Computed values

amorphous Ni5Al3 (a-Ni5Al3), melt-quenched, collinear ferromagnetic initialisation by GGA-PBEsol (remark: a learned potential made the glass) => typical nearest-neighbour Al–Al separation 2.67 angstrom, typical Al-to-nearest-Ni distance 2.34 angstrom, typical nearest-neighbour Ni–Ni separation 2.39 angstrom